* solid In2(C7H17N2O)2(Me)4 (C7H17N2O has SMILES CN(C)CC([O-])CN(C)C), molecular crystal, space group P-1, 1 formula unit per primitive cell, an ordered model of a disordered crystal: rev-vdW-DF2 mass per unit volume 1.536 g/cm³, lowest optic mode frequency at the Brillouin-zone centre 23 cm^-1
* monoclinic (P21/c) HfO2 with Gd on 6.25% of the cation sites and compensating vacancies on 1.56% of the O sites, clamped to the polar phase's (001) plane at -3% biaxial strain, in its own lowest orientation, one quasi-random Hf30Gd2O63 cell: r²SCAN+rVV10 volumetric mass density 10.367 g/cm³, effective polar phonon frequency ω_eff 363 cm^-1